SiCO4 (P2), -1.2% biaxial strain in the (010) plane by PBEsol → volume per atom 9 Å^3/atom